Computed values

Task: estimate the ωB97X-D3(BJ) result for the reaction of SnCl$_{2}$ with CH$_{3}$SH to form Sn(CH$_{3}$S)Cl and HCl in the gas phase.
Answer: internuclear separation of the reacting Sn–Cl bond in the first reactant 2.35 Å, first-reactant Mayer bond order for the Sn–Cl bond that undergoes reaction 1.01, Hirshfeld charge of Sn in the first reactant 0.49 e, H–S bond length (reacting bond, second reactant) 1.34 Å and MBO(H–S) for the reacting bond in the second reactant 0.98